First-principles data

| Crystal | Symmetry | experimental value | Functional | E$_{form}$ [eV/atom] |
|---|---|---|---|---|
| LiCu3Ti2O6 | C2/m | - | r²SCAN | -2.16 |
| O$_5$SiSn$_3$ | Pnma, No. 62 | - | r2SCAN+rVV10 | -1.91 |
| Se$_2$SnZn | P3m1, No. 156 | - | r2SCAN+rVV10 | -0.56 |
| LaMoN$_3$ | Pna2$_1$, No. 33 | - | r2SCANh | -1.08 |
| N$_3$TiV$_2$ | Immm, No. 71 | - | r²SCAN | -1.50 |
| Ag$_2$BiGeO$_5$ | P$\bar{1}$, No. 2 | - | r2SCAN+rVV10 | -1.02 |
| SbSe$_4$Y | P2$_1$/m, No. 11 | - | r2SCAN+rVV10 | -0.97 |
| NbSbS3 | Pnma | - | optB86b-vdW | -0.76 |
| N$_8$NaSr$_3$Ti$_2$V$_2$ | P4mm, No. 99 | - | r²SCAN | -1.35 |
| O$_8$W$_3$ | P$\bar{1}$, No. 2 | O8W3 (monoclinic): formation enthalpy = -2274 kJ/mol (298 K) | r2SCAN+U | -2.08 |
| Mn$_2$O$_6$SiSn | I2$_1$2$_1$2$_1$, No. 24 | - | r2SCAN+U+rVV10 | -2.34 |
| Ag$_2$AlGaS$_4$ | I$\bar{4}$, No. 82 | - | r²SCAN | -0.77 |
| YMo3N6 | P63/mcm | - | r²SCAN | -0.66 |
| MnGeSbO6 | Pmn21 | - | r2SCAN+U | -1.76 |
| C$_3$Nb$_3$Y | P$\bar{3}$m1, No. 164 | - | r²SCAN | -0.56 |
| B$_3$Ba$_3$Ca$_2$ClO$_9$ | C222$_1$, No. 20 | - | r²SCAN | -3.06 |